{"compound": "InGaZnO4", "space_group": "P2/m, monoclinic", "system": "Al substitutional on Zn adjacent to a vacant O site, with its cations ordered, on the O site with 2 Ga + 2 Zn neighbours at a mean 2.03 Å, net spin 1 μB at charge +2 and 0 μB at charge +1, in a metastable form at charge +2", "method": "DD-r2SCAN", "remark": "one charge is never the lowest (negative U); the pair isn't bound at some charges; such values missed their lab check", "vertical emission energy if radiative (electron capture at charge +2) [eV]": 0.59, "vertical photoionization energy (electron release from charge +1) [eV]": 3.20, "vertical emission energy if radiative (hole capture at charge +1) [eV]": 0.88, "vertical photoionization energy (hole release from charge +2) [eV]": 3.49}